Compound	Case	Functional	Remark	Result
Mo(110)-(2×1)-O (θ = 1/2, 3-fold hollow sites)	surface Mo atom (bonded to 2 O and 10 Mo, and to C of the adsorbate; 1.2 Å below the adsorbate-free surface's top heavy atom) beside intact adsorbed CO, coverage 0.89 × 10¹⁴ cm⁻²	PBEsol ΔSCF on r2SCAN+rVV10 geometries	-	Mo 3d5/2 core-level binding energy (CLBE, Fermi-level reference, aligned to one measured peak) 228.16 eV; EB(Mo 3d5/2) − EB(substrate Mo 3d5/2) 0.26 eV
dissociative electron capture by gaseous CBrI to give CI⁻ and atomic bromine	-	r2SCAN-D4//ωB97X-D3(BJ)	not checked against measurements	thermochemical threshold at 0 K 0.93 eV
gas-phase dissociative ionization e⁻ + Zn(OEt)2 → Zn(OEt) + OEt⁺ (rearranged) + 2 e⁻	-	r2SCAN-D4//ωB97X-D3(BJ)	not checked against measurements	thermochemical threshold at 0 K 9.78 eV
hydrogenated amorphous silicon carbonitride (a-SiCN:H, 21 at.% H, Si46N32C26H28 cell)	reaction Si-C + HF → Si-F + H-C of one molecule with one Si-C bond, one 2.03 Å bond chosen for a low-energy saddle point, first shell 2 N + 2 C around the attacked Si and 4 Si around the leaving C, whose remaining bonds make angles of 112°, 121° and 131° with that bond	r2SCAN+rVV10	this method missed its lab check on reaction energies; the glass is a bond-switching model; this glass's gap and easiest reactions may be those of defects	ΔE_rxn (vs. free molecule + empty glass, negative = favourable) -1.70 eV